{"formula": "Zn at the coherent twin boundary of a Σ3 (111)[1-10] symmetric tilt bicrystal of fcc Cu", "case": "substitutional (Cu replaced), solute loading 3.01 atoms per nm²", "xc": "r2SCAN + Landauer transport", "remark": "this method missed its lab check on pure metals' clean boundaries; the solute hardly binds there; the solute's site lies off the boundary plane; may not be converged", "change in specific resistance relative to the clean grain boundary [fΩ m²]": 0.0031, "RA product [fΩ m²]": 0.0282, "average probability of electron reflection [%]": 3.05, "specific Landauer conductance (per unit area) [×10¹⁵ S/m²]": 1.082}
{"formula": "bcc Mo Σ7(321)[-111] symmetric tilt GB with Si solute", "case": "substitutional (Mo replaced), solute loading 5.38 atoms per nm²", "xc": "PBEsol + Landauer transport", "remark": "the same calculation in r2SCAN missed its lab check on pure metals' clean boundaries; the solute changed the boundary's structure; may not be converged", "change in specific resistance relative to the clean grain boundary [fΩ m²]": 0.406, "RA product [fΩ m²]": 1.14, "average probability of electron reflection [%]": 58.5, "specific Landauer conductance (per unit area) [×10¹⁵ S/m²]": 0.5113}